## gas-phase ligand exchange Sc(Me-amd)3 + BH3 → ScH(Me-amd)2 + BH2N(C(CH3)(NCH3))(CH3), Me-amd: N,N'-dimethylacetamidinate
ωB97X-D3(BJ) results
S(TS) − ΣS(isolated starting reactants) at 298 K and 1 bar for step 1 of 2 on the singlet path: -134.6 J/(mol K)
ΔE_ZPE (separated reactants → transition state of singlet step 1 of 2): 6.3 kJ mol⁻¹